DFT results

At the hybrid DFT (HSE06) level, a (101)-cut slab of Hf3Zn2In (thickness ≈ 12 Å, indexed as {301} in the underlying tetragonal cell, Ag substituted for the outermost Zn) shows a density of states within about 0.2 eV of the Fermi level of 0.737 states/eV per atom. At the optB88-vdW level, the (10-10) surface of Sc4Rh2NiGa (space group R-3m) (5.2 Å film) shows a work function of 3.00 eV. According to PBEsol+D3(BJ), CuZn2GaTe4 (space group I-42m) has a calculated widest gap near the Fermi level of 0.648 eV and a calculated gap between filled and empty levels of 0.648 eV. At the BEEF-vdW level, the (100) surface of CaY2O2 (space group I4/mmm) (9.7 Å film) (remark: doubtful) shows a density of states within about 0.2 eV of the Fermi level of 0.644 states/eV per atom. According to PBEsol+DMFT, LiBa2RuO6 (space group Fm-3m) has a largest lasting moment of a d shell in the paramagnet of 0.454 μB and a largest instantaneous moment of a d shell of 1.745 μB. At the rVV10 level, Ge replacing Ga (Ge_Ga) (site 4 of 4) in Ga4SeS3 (space group P-6m2) (on 1 of 24 sublattice sites) (remark: doubtful) shows a net spin moment of the cell of 0.250 μB and a largest spin moment on one atom of 0.039 μB. According to hybrid DFT (HSE06), Zr replacing Ta (Zr_Ta) (site 2 of 2) in Ta2WMoO11 (space group R3m) (on 1 of 4 sublattice sites) has a calculated widest gap near the Fermi level of 3.094 eV, a calculated gap between filled and empty levels of 0.098 eV, a net spin moment of the cell of 1 μB and a largest spin moment on one atom of 0.334 μB. At the PET-OMat-S (machine-learned potential) level, a neutral Cu vacancy defect (Vac_Cu) in IrCu2Al4 (space group Cmmm) (relative to the pure elements, supercell of 28 atoms) shows a defect formation energy of 0.77 eV. According to hybrid DFT (HSE06), a (010)-oriented surface of dihafnium nitride (space group Pnnm) (13.6 Å thick layer) has a work function of 3.68 eV. At the DFT (PBEsol) level, zinc blende gallium bismide shows a volume of 31.7 Å³ per atom. At the HSEsol+SOC level, a (100)-oriented surface of BaPtZn3 (space group I4mm) (6.6 Å thick layer) (remark: doubtful: it includes the strain energy of another functional's geometry) shows a surface energy of 0.80 J/m². According to DFT (r2SCAN), an ultrathin sheet of orthorhombic tungsten(IV) telluride (number of layers: 1) has a density of states within about 0.2 eV of the Fermi level of 0.132 states/eV per atom. At the DFT (r2SCAN) level, a neutral W-on-Al antisite (site 2 of 5) in WMoAl10 (space group P312) (36-atom cell) shows a density of states within about 0.4 eV of the Fermi level of 0.280 states/eV per atom. According to DFT (r2SCAN), the (100) surface of K3BiO4 (space group P-1) (12.1 Å film) has an ionization potential of 4.57 eV. According to DFT (PBEsol), a (10-11)-oriented surface of Ga2Al3 (space group R-3m) (10.0 Å thick layer) has a work function of 4.25 eV. According to vdW-DF-C09, a neutral S vacancy (site 4 of 4) in TaMoS4 (space group R3m) (24-atom cell) has a density of states within about 0.4 eV of the Fermi level of 0.464 states/eV per atom. At the r2SCAN+SOC level, a (110)-oriented surface of Nb5Pd4Au (space group P4/mmm) (3.9 Å thick layer) shows a density of states within about 0.2 eV of the Fermi level of 1.086 states/eV per atom. According to optB88-vdW, a (10-10)-cut slab of La2PdAl6 (thickness ≈ 10 Å, indices referred to the ordered cell) has a density of states within about 0.2 eV of the Fermi level of 0.492 states/eV per atom. At the vdW-DF2 level, F replacing O (F_O) (site 2 of 4) in Cd2SnSi2O8 (space group C2/m) (on 1 of 16 sublattice sites) (remark: doubtful: it includes the strain energy of another functional's geometry) shows a substitution energy of 0.31 eV. According to optB88-vdW, Ir2Ni (space group Immm) has a density of states within about 0.2 eV of the Fermi level of 1.127 states/eV per atom and a mean Fermi velocity of 3.620 10⁵ m/s. According to DFT (r2SCAN), S substituting for C (site 1 of 2) in C (space group R-3m) (3.57% S) has a calculated gap between filled and empty levels of 0.046 eV. At the PET-MAD-S 1.6 (machine-learned potential) level, La6Pd3PtGe4 (space group C2) shows an energy of formation of -1.00 eV per atom. According to hybrid DFT (HSE06), neutral O at an interstitial site (O_i) in Rb4MnBr6 (space group R-3c) (calculated in a cell of 44 atoms) has a calculated widest gap near the Fermi level of 4.007 eV, a calculated gap between filled and empty levels of 4.007 eV, a net spin moment of the cell of 20 μB and a largest spin moment on one atom of 4.689 μB. At the AM05 level, Mg2TeSe (space group P4/mmm) (remark: doubtful: it includes the strain energy of another functional's geometry) shows an energy of mixing from MgSe and MgTe in the Fm-3m structure of 52.31 meV/atom.